With r2SCAN+U, we obtain for Ca2CoFeO5 (space group Ima2, no. 46) a magnetic moment of 0.00 μB per atom.
With GGA-PBE, we obtain for LiTl (space group Pm-3m, no. 221) a magnetic moment of 0.00 μB per atom.
With r2SCAN+rVV10, we obtain for η-Mn3N2 (space group I4/mmm) a magnetic moment of 0.00 μB per atom.
Calculations on LaSbTe (space group Pnma, no. 62) with rev-vdW-DF2 yield a magnetic moment of 0.00 μB per atom.
Calculations on VO(PO4)·H2O (space group P21, no. 4) with r2SCAN+D4 yield a magnetic moment of 0.00 μB per atom.
With r²SCAN, we obtain for KTiS2 (space group P63/mmc, no. 194) (remark: the magnetic order is undecided) a magnetic moment of 0.00 μB per atom.
With r2SCAN+U, we obtain for AgNiF3 (space group R-3, no. 148) (remark: the magnetic order is undecided) a magnetic moment of 0.40 μB per atom.
Calculations on K3TmO3 (space group C2/m, no. 12) with r²SCAN (remark: 4f moments left out) yield a magnetic moment of 0.00 μB per atom.
Calculations on PbFeF6 (space group R-3, no. 148) with r2SCAN+U yield a magnetic moment of 0.51 μB per atom.
Calculations on LiLuMo2O8 (space group C2/m, no. 12) with r2SCANh yield a magnetic moment of 0.00 μB per atom.
With rev-vdW-DF2, we obtain for InTeI (space group P21/c, no. 14) a magnetic moment of 0.00 μB per atom.
With r2SCAN+rVV10, we obtain for Ba2HOCl (space group Cmme, no. 67) a magnetic moment of 0.00 μB per atom.
Calculations on CaPd2P2 (space group I4/mmm, no. 139) with r²SCAN yield a magnetic moment of 0.00 μB per atom.
With r²SCAN, we obtain for Ti2CuP (space group P21/m, no. 11) a magnetic moment of 0.00 μB per atom.
Calculations on orthorhombic SrHfO3 (space group Pnma, no. 62) with r2SCANh yield a magnetic moment of 0.00 μB per atom.
With HSEsol, we obtain for K2SbBrCl5 (space group P-1, no. 2) a magnetic moment of 0.00 μB per atom.
Calculations on SbAsP2 (space group P212121, no. 19) with r2SCAN+rVV10 yield a magnetic moment of 0.00 μB per atom.
Calculations on Li3NdAs2 (space group P-3m1, no. 164) with r²SCAN (remark: 4f moments left out) yield a magnetic moment of 0.00 μB per atom.
With GGA-PBE, we obtain for MgC2 (space group P42/mnm, no. 136) a magnetic moment of 0.00 μB per atom.
With r²SCAN, we obtain for Co2Al2Se2S3 (space group C2, no. 5) a magnetic moment of 0.00 μB per atom.
With r2SCAN+U, we obtain for LaFeIrO6 (space group P21/m) a magnetic moment of 0.00 μB per atom.
Calculations on Be2FeN2 (space group P-3m1) with r²SCAN yield a magnetic moment of 0.00 μB per atom.
Calculations on Ba3CdOs2O9 (space group P-3m1, no. 164) with r²SCAN yield a magnetic moment of 0.00 μB per atom.
With GGA-PBE, we obtain for Li8SnB (space group I4/mmm, no. 139) a magnetic moment of 0.00 μB per atom.
With HSE, we obtain for LaTaON2 (space group Fmmm, no. 69) a magnetic moment of 0.00 μB per atom.
With GGA-PBE, we obtain for AlOF (space group P-3, no. 147) a magnetic moment of 0.00 μB per atom.
With r2SCAN+rVV10, we obtain for CdI (space group P-3m1, no. 164) a magnetic moment of 0.00 μB per atom.
With GGA-PBE, we obtain for Li2BeSi (space group P63/mmc) a magnetic moment of 0.00 μB per atom.
With GGA-PBEsol, we obtain for Ru2NbSn (space group Fm-3m, no. 225) a magnetic moment of 0.00 μB per atom.
Calculations on LaRhAgSn2 (space group P4/nmm) with r²SCAN yield a magnetic moment of 0.00 μB per atom.
Calculations on Sr3CrIr2O9 (space group P4/mmm, no. 123) with r²SCAN (remark: the magnetic order is undecided) yield a magnetic moment of 0.00 μB per atom.
Calculations on ZnBeSi2O6 (space group C2, no. 5) with r²SCAN yield a magnetic moment of 0.00 μB per atom.